Computed values

monoclinic Ca2I6Sr (space group C2/m, monoclinic) / r²SCAN+rVV10 / electron effective mass along b 0.53 m₀ / conduction-band effective mass at 28° from the normal to the (001) plane 0.63 m₀ / effective mass of electrons at an angle of 6° to [10−1] 0.89 m₀
monoclinic strontium stannate (space group C2/m, monoclinic) / r²SCAN+SOC / valence-band spin splitting Δv 0.00 meV / valence-band spin-splitting coefficient α 0.00 eV Å / spin splitting of the conduction band 0.00 meV / conduction band spin splitting parameter αc 0.00 eV Å
orthorhombic F5Mn (space group Pnma, orthorhombic) / r²SCAN+U+rVV10 / calculated band-gap energy 0.44 eV
orthorhombic Mn2O5Pr (space group Pbam, orthorhombic) / r²SCAN+U / electron effective mass m* 5.80 m₀
monoclinic AcK2NdO4 (space group P2/m, monoclinic) / r2SCAN (remark: 4f levels left out) / calculated Eg (direct) 3.80 eV / calculated energy gap including spin-orbit interaction 3.57 eV / calculated direct gap Eg,dir with spin-orbit coupling included 3.57 eV
orthorhombic B6Gd2Ru (space group Pbam, orthorhombic) / r2SCAN (remark: metallic, and in good metals electrons carry most of the heat) / ratio of bulk modulus to shear modulus 1.12 / longitudinal elastic wave velocity (vl) 7.33 km/s / transverse acoustic velocity 4.68 km/s / average speed of sound 5.14 km/s / Debye temperature TD 690 K / κ_min 1.9 W m⁻¹ K⁻¹
C7H11N3O3 (space group P-1) / r²SCAN+rVV10 / hole band mass in a direction inclined at 3° to [100] 4.5 m₀ / hole effective mass mh* at 5° from the b* axis 5.1 m₀
hexagonal GaN2Sc4Sn (space group P-6m2, hexagonal) / r2SCAN / real part ε1 of the complex permittivity for 633 nm light -1.1 / imaginary relative permittivity (2nk) at 633 nm 14
orthorhombic Cu2Pd5Si (space group Pbam, orthorhombic) / r2SCAN / DOS(EF) 0.40 per eV per atom
cubic Cr3NNi2 (space group P4_132, cubic) / r2SCAN / cell volume per atom 10.8 Å³ per atom
tetragonal CoCuF6Li (space group P4_2nm, tetragonal) / r²SCAN+U / E_form -2.30 eV/atom
orthorhombic Cu2GaGdO7Sr2 (space group Ima2, orthorhombic) / r²SCAN+U / magnetic moment per atom 0.00 μB per atom